First-principles data

At the DFT (r2SCAN) level, Ta5Fe in Cmmm (AFM stacking of FM (110) layers) shows a density of states within about 0.4 eV of the Fermi level of 0.987 states/eV per atom, a largest spin moment on one atom of 1.748 μB and an energy relative to the ferromagnetic start of -18.09 meV per Fe atom. According to BEEF-vdW, Mg8Cu5AuGe2 in C2/m has a density of states within about 0.4 eV of the Fermi level of 0.294 states/eV per atom.